Computed values

InGa$_{2}$As$_{3}$ (I$\bar{4}$m2), +1.2% (001) biaxial strain | GFN1-xTB (tight binding) | lowest zone-centre optic mode frequency (negative when imaginary): 37.09 1/cm
ZrSiO4 (F-43m), -1.5% biaxial strain in the (110) plane | DFT (LDA) | lowest zone-centre optic mode frequency (negative when imaginary): -72.81 1/cm